Simulation summary

We ran sX-LDA on Ga$_3$VO$_7$ [R3m, No. 160] (+1% isotropic strain within the (11-20) plane) and found that its computed bandgap is 5.0 eV.